Computed values

| crystal | symmetry | theory | result |
|---|---|---|---|
| Cd2Zn2PSeSBr | P21 | r²SCAN | crystal density 4.81 g/cm³; formation energy ΔEcp relative to the most competing phases 33 meV per atom; cohesive energy 2.59 eV atom⁻¹ |
| CaPbMg14Te16 | P-4m2 | G0W0 with spin-orbit coupling | calculated bandgap 2.33 eV |
| LaPt3Be2 | P6/mmm | r²SCAN | crystal density 13.14 g/cm³; cohesive energy 5.78 eV atom⁻¹; N(EF) 0.301 per eV per atom |
| TlAlS₂ | I4/mcm, #140 | r²SCAN | crystal density 5.14 g/cm³; formation energy ΔEcp relative to the most competing phases 39 meV per atom; cohesive energy 3.91 eV atom⁻¹ |